{"compound": "surface-hydroxylated (0001) α-Al2O3 (areal density of bridging OH = 15.3 nm⁻²)", "system": "F atom (in F4HMoO; bonded to Mo; accepting an H bond from O; one of 3 alike) of the adsorbed product of the step O-MoF5* + H2O → O-MoF4(OH)* + HF (earlier: MoF6 binds at O-H and loses F as HF), coverage 0.73 × 10¹⁴ cm⁻²", "method": "PBEsol ΔSCF on r2SCAN+rVV10 geometries", "remark": "its lab check passed, but had no case like this; the product may have lower forms; less sure, as electrons probably drifted into a level that the hole pulls down", "F 1s XPS binding energy referred to the vacuum level of the surface before adsorption and calibrated to a single measured peak [eV]": 689.46}
{"compound": "SiO2(101) (α-cristobalite, OSiMe3: 2.4 nm⁻², OH: 2.4 nm⁻²)", "system": "F atom (bonded to Hf; one of 4 alike) of intact adsorbed HfF4, coverage 0.61 × 10¹⁴ cm⁻²", "method": "HSE06 ΔSCF on r2SCAN+rVV10 geometries", "remark": "its lab check passed, but had no case like this; one of several forms of this termination", "F 1s XPS binding energy referred to the vacuum level of the surface before adsorption and calibrated to a single measured peak [eV]": 690.14}
{"compound": "hydroxylated m-HfO2(-111) slab with 2.3 singly coordinated and 2.3 bridge-bonded OH groups per nm² of surface", "system": "F atom (in F4HMoO; bonded to Mo, and to Hf of the surface; one of 2 alike) of the adsorbed product of the step O-MoF5* + H2O → O-MoF4(OH)* + HF (earlier: MoF6 binds at O-H and loses F as HF), coverage 0.76 × 10¹⁴ cm⁻²", "method": "r2SCAN ΔSCF on r2SCAN+rVV10 geometries", "remark": "its lab check passed, but had no case like this; the product may have lower forms", "F 1s XPS binding energy referred to the vacuum level of the surface before adsorption and calibrated to a single measured peak [eV]": 690.15}
{"compound": "OH/H-terminated Si(100)-(2×1) (one of each per dimer, all OH on the same side of the dimer row)", "system": "F atom (in F4S, which has no bond to the surface; bonded to S; accepting an H bond from O; one of 2 alike) of reacted SF6 (split into F4S (with no bond to the surface) and 2 × F (on Si)), coverage 0.85 × 10¹⁴ cm⁻²", "method": "r2SCAN ΔSCF on r2SCAN+rVV10 geometries", "remark": "its lab check passed, but had no case like this; other products may be lower", "F 1s XPS binding energy referred to the vacuum level of the surface before adsorption and calibrated to a single measured peak [eV]": 689.90}